First-principles data

* Li2Ba2AgAsTe2 (space group P63/mmc): r2SCANh calculated Eg (direct) 1.45 eV, volumetric mass density 5.06 g/cm^3, ΔE vs. competing phases 22 meV atom⁻¹
* B2 O6 S1 (space group C2/m, #12): HSE06 calculated Eg (direct) 8.08 eV